Calculated properties

We ran DFT (PBEsol) on a (11-20)-oriented surface of InGaNAs in P3m1 (5.6 Å thick layer) and found that its CBM depth below vacuum is 4.70 eV.

We ran DFT (PBEsol) on the (0001) surface of hcp Sc in P63/mmc (10.2 Å film) and found that its work function Φ is 3.54 eV. In experiments on Sc (hcp, P63/mmc), the work function is 3.5 eV.

We ran r2SCAN meta-GGA on a (100)-oriented surface of NiFe in Pmmn (6.3 Å thick layer) and found that its density of states within about 0.2 eV of the Fermi energy is 0.812 states/eV per atom, its spin polarisation near the Fermi level is -61.90 % and its largest on-site spin moment is 3.159 Bohr magnetons.

When AlCo3 in Pm-3m is calculated with optB88-vdW, the bulk modulus K is 188 GPa.